monoclinic In<sub>2</sub>TaNbO<sub>8</sub> [P2]; MACE-MPA-0 (machine-learned potential); isotropic shear modulus μ (Hill approximation) 63.08 GPa; VRH-averaged elastic modulus E 167.3 GPa; highest zone-center phonon frequency of the computed cell 769.1 1/cm; ΔH<sub>mix</sub> relative to InNbO<sub>4</sub> (P2/c) and InTaO<sub>4</sub> (P2/c) -0.234 meV per atom; ν<sub>VRH</sub> 0.326; aggregate compressional wave velocity V<sub>P</sub> 5.934 km s⁻¹
Hg3Zn2Se2Te3 [Cm], (010) surface, 8.7 Å film; GGA-PBEsol; electron affinity (EA) 4.18 eV